First-principles data

* α-cristobalite SiO2(101) with a single-silanol density of 4.9 nm⁻², band of the torsion of OH bonded to Si (one mode per cell) at the reacting site before the step Hf-O-H* + TiCl4 → Hf-O-TiCl3* + HCl (earlier: HfCl4 binds at O-H and loses Cl as HCl, then H2O replaces the grafted group's Cl with OH, releasing HCl (three times)), in-plane cell area of 1.6 nm²: GGA-PBEsol (remark: not checked against measurements; rough, from few k-points) IR intensity per cell summed over both in-plane directions 87 km/mol